Calculated properties

a-In-Ga-O (cation ratio In:Ga = 3:1), O atom (neighbours Ga at 1.87 Å (which has 5 O), In at 2.23 Å (6 O), In at 2.27 Å (6 O), In at 2.53 Å (4 O); 2.65 Å from the defect) at an O vacancy holding one H (charge 0; as H on metal; the missing O was bonded to 2 In and 1 Ga; nearest metals In at 2.0 Å, Ga at 2.2 Å, Ga at 2.9 Å, In at 3.3 Å and In at 3.6 Å) by LAK on r²SCAN geometries (remark: not checked against measurements; a learned potential made the glass; it may ionize in a larger cell; this form is never the stable one in HSE06) → ¹⁷O isotropic hfcc -82.0 MHz, ¹⁷O hyperfine coupling A_xx (smallest-magnitude principal value) -74.0 MHz, intermediate-magnitude principal component of the oxygen-17 hyperfine interaction -74.0 MHz, ¹⁷O hyperfine principal value (largest in magnitude) -100 MHz
amorphous multicomponent oxide with In, Ga and Zn cations in a mole ratio of 1:4:1, O atom (neighbours Ga at 1.98 Å (which has 5 O), Zn at 1.98 Å (4 O), Zn at 2.01 Å (4 O), In at 2.31 Å (5 O); 2.42 Å from the defect) at an O vacancy with one H 4.3 Å away (charge 0; as H on metal; the missing O was bonded to 3 Ga; the metals nearest to the vacant site are Ga at 1.7 Å, Zn at 2.0 Å, In at 2.1 Å, Ga at 3.1 Å and Zn at 3.4 Å) by HSE06 on r²SCAN geometries (remark: not checked against measurements; a learned potential made the glass; this form is never the stable one in HSE06) → ¹⁷O isotropic hfcc -37.1 MHz, ¹⁷O hyperfine coupling A_xx (smallest-magnitude principal value) -28.3 MHz, intermediate-magnitude principal component of the oxygen-17 hyperfine interaction -28.7 MHz, ¹⁷O hyperfine principal value (largest in magnitude) -54.2 MHz